Simulation summary

formula	space group	case	functional	remark	result
Cd2SSe	Pmmn	(100) surface, 3.9 Å film	HSE06 hybrid DFT	-	electron affinity 4.00 eV
(010) InAl3Sb4 surface	Cm	6.6 Å thin film	HSE12	-	ionization energy 5.36 eV
L12 Pt3Sn	Pm-3m	Zn substituting for Pt, 1 in 24	PET-OMat-S (machine-learned potential)	-	substitutional energy -0.03 eV
Mg3Hf2	R-3m	Mg_{i}^0, 35-atom supercell	r2SCAN meta-GGA	-	density of states within about 0.4 eV of the Fermi energy 0.607 states/eV per atom
Rb2TiBr4Cl2	I4/mmm	-	HSE06 hybrid DFT	-	ΔEf -1.77 eV/atom
(010) wolframite-type NiWO4 surface	-	11.2 Å thin film	HSE06 hybrid DFT	not the ground state	ionization energy 9.07 eV
Li4NCl	C2/m	Co_{Li} (6-fold site), -1.5% biaxial strain in the (10-10) plane (indexed on the ordered cell), 1 in 16	BLYP	-	total magnetic moment per cell 2 Bohr magnetons; largest local spin magnetic moment μ_spin 1.578 Bohr magnetons
Cd7S3SeTe3	R3m	-	HSE12	-	calculated largest gap near EF 0.985 eV; calculated HOMO-LUMO gap 0.985 eV
(100) CuIn2AsSe2 surface	I-4m2	6.3 Å thin film	DFT (PBEsol)	-	calculated band gap Eg 0.00 eV
HfCoGe	P4/nmm	V_{Ge}^0, 24-atom supercell	DFT (PBEsol)	-	density of states within about 0.4 eV of the Fermi energy 0.727 states/eV per atom
CsCu3STe	Cm	-	TASK	-	calculated band gap Eg 1.80 eV
rock-salt SnSe	Fm-3m	Cu_{Sn}, site fraction 1/16	r2SCAN meta-GGA	doubtful: the cells may differ in a second way, such as a distortion that only some of them made, so their differences needn't come from the stated change	substitutional energy 0.47 eV